First-principles data

- gas-phase protolysis Ir(EtCp)(chd) + HCOOH → Ir(HCOO)(chd) + EtCpH, EtCpH: 1-ethylcyclopentadiene, chd: 1,3-cyclohexadiene: PBE0-D3(BJ)//ωB97X-D3(BJ) (remark: the same calculation in ωB97M-V missed its lab check on transition metals' reaction enthalpies) H(products) − H(reactants) at 298 K 128.7 kJ/mol
- reaction NbI4(g) + e⁻ → NbI3⁺(g) + I(g) + 2e⁻: PBE0-D3(BJ)//ωB97X-D3(BJ) (remark: not checked against measurements; includes a large, rough spin-orbit shift) thermochemical onset at 0 K 10.30 eV